First-principles data

Within PBEsol, interstitial C next to a vacancy of Ca in CaSi in Cmcm (remark: not checked against measurements; only metastable, as the same atoms are lower as a pair) is found to have a relative formation energy of C (most stable site = 0) under extreme Ca-rich conditions, at which a native defect forms at no energy cost of 4.58 eV, a relative formation energy of C (most stable site = 0) under extreme Si-rich conditions, at which a native defect forms at no energy cost of 0.77 eV and a ΔEf relative to the most stable C site (midpoint chemical potentials) of 2.04 eV.
Within RPBE, a complex of the carbon interstitial and a missing aluminum atom in intermetallic Cu₃Al in Pmmn (in the setting with a < b) (remark: not checked against measurements; a lower pair with a displaced host atom isn't counted; only metastable, as the same atoms are lower as a pair) is found to have a relative formation energy of C (most stable site = 0) under extreme Cu-rich conditions, at which a native defect forms at no energy cost of 1.16 eV, a relative formation energy of C (most stable site = 0) under extreme Al-rich conditions, at which a native defect forms at no energy cost of 1.64 eV and a ΔEf relative to the most stable C site (midpoint chemical potentials) of 1.40 eV.